DFT results

crystal  space group  system  functional  result  measured
Ru4NiPd3Si4  I-42m  -  PBEsol  D(E) averaged from about 0.4 eV below to about 0.4 eV above E_F 0.947 states/eV per atom; spin polarisation of the electronic states near the Fermi level -4.09 %; largest local spin magnetic moment μ_spin 0.292 μB  -
Ta2Mo3N5  P-6m2  -  r2SCAN  mass density 11.52 g/cc; avg. NN distance r_NN 2.190 Å; lattice parameter a 2.901 Å; unit-cell parameter c 14.24 Å; average nearest-neighbor distance at the 6-coordinate Mo site 2.198 Å  -
Ge3Si2C  P3m1  -  SG4  D(E) averaged from about 0.2 eV below to about 0.2 eV above E_F 0.105 states/eV per atom  -
ordered Na0.5Li0.5NbS2  P-3m1  -  LDA  bulk modulus B_0 91 GPa  -
ordered Zn0.25Cd0.25Hg0.5Se0.25S0.5Te0.25  Pm  -  r2SCAN  mass density 6.497 g/cc; avg. NN distance r_NN 2.527 Å; lattice parameter a 7.035 Å; lattice parameter b 4.219 Å; unit-cell parameter c 7.316 Å; lattice angle β of the conventional cell 90.10 deg  -
LiGaF4  Cmmm  -  PBEsol  harmonic mean of the directional hole effective masses 3.151 m₀; arithmetic mean of the Voigt and Reuss shear moduli 34.69 GPa; VRH-averaged elastic modulus E 87.07 GPa; ν_VRH 0.255; polycrystalline longitudinal sound velocity 5.148 km/s  -
Rb3LuCl6  R-3  -  WC  bulk modulus B_0 15 GPa  -
NiCu2Al  P4/mmm  -  r2SCAN  product of resistivity and electron mean free path in the ab plane 7.405 10⁻¹⁶ Ω m²; (ρλ)_c 8.423 10⁻¹⁶ Ω m²  -
ordered Ge0.1Sn0.9  R3m  -  GFN1-xTB (tight binding)  arithmetic mean of the Voigt and Reuss shear moduli 17.77 GPa; VRH-averaged elastic modulus E 48.46 GPa; elastic stiffness c11 85.40 GPa; elastic stiffness c12 46.31 GPa; elastic stiffness c13 44.89 GPa; elastic stiffness c33 88.41 GPa  -
Mo2RuNi  P4/mmm  -  r2SCAN  lattice parameter a 3.789 Å; unit-cell parameter c 3.818 Å; mass density 10.65 g/cc; avg. NN distance r_NN 2.680 Å  -
lutetium oxyfluoride  R-3m  -  HSE06  lattice parameter a 3.734 Å; unit-cell parameter c 18.68 Å; mass density 9.274 g/cc; avg. NN distance r_NN 2.281 Å; mean bond length at the F site for 10-fold coordination 2.528 Å  a = 3.718, c = 18.52 Å (rhombohedral, hexagonal axes)
CaAg2Se2  I4/mmm  -  HSE12s  calculated electronic band gap 1.09 eV  -
Ta2ZrGe6  C222  -  PBEsol  bulk modulus B_0 152 GPa  -
ordered SiS0.5Se1.5  C2  -  PBEsol  polycrystalline transverse sound velocity 2.101 km/s; elastic-constant Debye temperature T_D 238.1 K  -
H3F2  P1  external pressure of 6 GPa  r²SCAN+D3(BJ)  mean atomic volume 7.2 Å^3/atom  -
Cd6TiO8  Fm-3m  -  SevenNet-0 (machine-learned potential)  bulk modulus B_0 125 GPa  -